Within SevenNet-l3i5 (machine-learned potential), B2 BeNi is found to have a formation energy of -0.5 eV per atom.
In4GaSb2As3 (Cm, #8) was studied in DFT-LDA, where its formation energy equals -0.2 eV per atom.